Calculated properties

Crystal, Space group, Functional, Result
Sn2AgBaSe6, C2/c, r²SCAN+rVV10, per-atom electron population of the occupied Ag(4d) states 9.6; centroid of the occupied Ag 4d PDOS (EF = 0) -4.14 eV; per-atom electron population of the occupied Ba(5p) states 6.0; centroid of the occupied Ba 5p PDOS (EF = 0) -12.98 eV; per-atom electron population of the occupied Sn(5s) states 1.3; centroid of the occupied Sn 5s PDOS (EF = 0) -8.10 eV
RbMnAs2O7, P-1, r²SCAN+U, per-atom electron population of the occupied As(4p) states 1.2; barycentre of the filled part of the As 4p band referenced to the valence band edge Ev -5.33 eV; per-atom electron population of the occupied O(2p) states 5.0; barycentre of the filled part of the O 2p band referenced to the valence band edge Ev -3.06 eV
HgPt2Se3, P-3m1, r²SCAN, per-atom electron population of the occupied Hg(5d) states 10; centroid of the occupied Hg 5d PDOS (EF = 0) -6.91 eV; per-atom electron population of the occupied Pt(5d) states 8.7; centroid of the occupied Pt 5d PDOS (EF = 0) -3.49 eV; per-atom electron population of the occupied Se(4p) states 4.4; centroid of the occupied Se 4p PDOS (EF = 0) -3.76 eV
Y4In2CN, P-3m1, r²SCAN, per-atom electron population of the occupied Y(4d) states 1.8; centroid of the occupied Y 4d PDOS (EF = 0) -2.11 eV; per-atom electron population of the occupied In(5s) states 1.3; centroid of the occupied In 5s PDOS (EF = 0) -4.88 eV; per-atom electron population of the occupied In(5p) states 2.2; centroid of the occupied In 5p PDOS (EF = 0) -1.48 eV
IrZrSc2, Pnma, r²SCAN, per-atom electron population of the occupied Sc(3d) states 1.8; centroid of the occupied Sc 3d PDOS (EF = 0) -1.78 eV; per-atom electron population of the occupied Zr(4d) states 3.1; centroid of the occupied Zr 4d PDOS (EF = 0) -1.90 eV; per-atom electron population of the occupied Ir(5d) states 8.0; centroid of the occupied Ir 5d PDOS (EF = 0) -3.30 eV
ScFeCu2O4, P-3m1, r²SCAN+U, per-atom electron population of the occupied Cu(3d) states 9.6; barycentre of the filled part of the Cu 3d band referenced to the valence band edge Ev -1.42 eV; per-atom electron population of the occupied Fe(3d) states 5.7; barycentre of the filled part of the Fe 3d band referenced to the valence band edge Ev -6.97 eV; per-atom electron population of the occupied Sc(3d) states 1.2; barycentre of the filled part of the Sc 3d band referenced to the valence band edge Ev -4.55 eV
PaRa3O6, R-3, r²SCAN, per-atom electron population of the occupied Pa(6d) states 1.7; centroid of the occupied Pa 6d PDOS (EF = 0) -2.41 eV; per-atom electron population of the occupied Pa(5f) states 1.6; centroid of the occupied Pa 5f PDOS (EF = 0) -1.30 eV; per-atom electron population of the occupied O(2p) states 5.0; centroid of the occupied O 2p PDOS (EF = 0) -1.44 eV
TiUCsSe5, Pmma, r²SCAN+rVV10, per-atom electron population of the occupied Cs(5p) states 6.0; centroid of the occupied Cs 5p PDOS (EF = 0) -8.29 eV; per-atom electron population of the occupied U(6d) states 2.5; per-atom electron population of the occupied U(5f) states 2.9; centroid of the occupied U 5f PDOS (EF = 0) -0.79 eV; per-atom electron population of the occupied Ti(3d) states 2.7
PdSn3, Cmce, r²SCAN, per-atom electron population of the occupied Pd(4d) states 9.3; centroid of the occupied Pd 4d PDOS (EF = 0) -3.79 eV; per-atom electron population of the occupied Sn(5s) states 1.6; centroid of the occupied Sn 5s PDOS (EF = 0) -7.01 eV; per-atom electron population of the occupied Sn(5p) states 2.4; centroid of the occupied Sn 5p PDOS (EF = 0) -3.51 eV
CoScP, Pnma, r²SCAN, per-atom electron population of the occupied Sc(3d) states 2.0; centroid of the occupied Sc 3d PDOS (EF = 0) -2.70 eV; per-atom electron population of the occupied Co(3d) states 8.0; centroid of the occupied Co 3d PDOS (EF = 0) -2.12 eV; per-atom electron population of the occupied P(3p) states 3.9; centroid of the occupied P 3p PDOS (EF = 0) -4.65 eV
CsRb2Bi, Fm-3m, r²SCAN+rVV10, per-atom electron population of the occupied Cs(5p) states 6.0; barycentre of the filled part of the Cs 5p band referenced to the valence band edge Ev -10.37 eV; per-atom electron population of the occupied Rb(4p) states 6.0; barycentre of the filled part of the Rb 4p band referenced to the valence band edge Ev -12.31 eV; per-atom electron population of the occupied Bi(6s) states 1.8; barycentre of the filled part of the Bi 6s band referenced to the valence band edge Ev -8.91 eV
Ga12CoU4, Im-3m, r²SCAN, per-atom electron population of the occupied U(6d) states 3.1; centroid of the occupied U 6d PDOS (EF = 0) -3.09 eV; per-atom electron population of the occupied U(5f) states 2.9; centroid of the occupied U 5f PDOS (EF = 0) -0.82 eV; per-atom electron population of the occupied Co(3d) states 8.0; centroid of the occupied Co 3d PDOS (EF = 0) -1.55 eV